Calculated properties

crystal & space group & system & theory & remark & total spin population on the Mg atoms [electrons] & total spin population on the N atoms [electrons] & total spin population on the O atoms [electrons] \\
\hline
cubic MgO & Fm$\bar{3}$m & N-on-O substitution, charge state +2, total spin 1/2, approximate point group C2v & HSE & this charge is never the stable one & 0.04 & 0.72 & 0.23 \\